Calculations on HfTi2Fe3IrRh2Ga3 in Cm with DFT-LDA (remark: doubtful: it includes the strain energy of another functional's geometry) yield an excess enthalpy over a mechanical mixture of Imm2 HfTi2Fe3Rh3Ga3 and Imm2 HfTi2Fe3Ir3Ga3 of -1.193 meV per atom.